First-principles data

Ag$_2$Co$_3$(P$_2$O$_7$)$_2$ in P-1 | r2SCAN+U and HSE06 | highest infrared-active longitudinal optical mode frequency 1229 cm⁻¹
Ba2CaCuGa2F14 in C2/c | r2SCAN and HSE06 | highest infrared-active longitudinal optical mode frequency 588 cm⁻¹
La$_3$InSe$_6$ in Cmc2$_1$ | r2SCAN and r2SCAN+rVV10 | highest infrared-active longitudinal optical mode frequency 238 cm⁻¹
orthorhombic GeS in Pnma | r2SCAN and r2SCAN+rVV10 | highest infrared-active longitudinal optical mode frequency 336 cm⁻¹
BaMn$_2$(P$_2$O$_7$)$_2$ in P-1 | r2SCAN+U and HSE06 | highest infrared-active longitudinal optical mode frequency 1301 cm⁻¹
TmCrTeO$_6$ in P-31c | r2SCAN+U and HSE06 | highest infrared-active longitudinal optical mode frequency 750 cm⁻¹
Bi(HSeO$_3$)(SeO$_3$) in Cc | r2SCAN and r2SCAN+rVV10 | highest infrared-active longitudinal optical mode frequency 3186 cm⁻¹
AgC6F5 in Cmcm | r2SCAN and r2SCAN+rVV10 | highest infrared-active longitudinal optical mode frequency 1642 cm⁻¹
Sr4FeSbO8 in Cmmm | r2SCAN+U and HSE06 (remark: has imaginary modes) | highest infrared-active longitudinal optical mode frequency 757 cm⁻¹
Lu$_2$W$_3$O$_{12}$ in C2/c | r²SCAN | highest infrared-active longitudinal optical mode frequency 971 cm⁻¹
Cs$_2$CoO$_3$ in Cmce | r2SCAN+U and HSE06 | highest infrared-active longitudinal optical mode frequency 726 cm⁻¹
InAlIrO$_6$ in P-31c | r2SCAN and HSE06 | highest infrared-active longitudinal optical mode frequency 746 cm⁻¹